We ran r²SCAN on He hopping between interstitial positions in 4H-SiC (path: the lowest for long-range travel within one plane, charge 0) (remark: a rival form or path lies close; not checked against measurements) and found that its lowest eigenvalue of the saddle-point elastic dipole tensor relative to the orientation-averaged ground state (positive for lattice expansion) is -5.0 eV, its second-largest eigenvalue of the migration dipole tensor P_sad − ⟨Pgs⟩, ground state averaged over its orientations, positive sign for dilation is 5.6 eV and its ΔP_max, largest principal elastic dipole of the transition state after subtracting the orientation-averaged ground-state dipole (positive for dilatation of the crystal) is 8.7 eV.

We ran r²SCAN on Hf-vacancy-assisted migration of Hf-site Sn in m-HfO₂ (path: the lowest for long-range travel along one line, charge -4) (remark: a rival form or path lies close; not checked against measurements) and found that its lowest eigenvalue of the saddle-point elastic dipole tensor relative to the orientation-averaged ground state (positive for lattice expansion) is -12.1 eV, its second-largest eigenvalue of the migration dipole tensor P_sad − ⟨Pgs⟩, ground state averaged over its orientations, positive sign for dilation is -1.3 eV and its ΔP_max, largest principal elastic dipole of the transition state after subtracting the orientation-averaged ground-state dipole (positive for dilatation of the crystal) is 15.9 eV.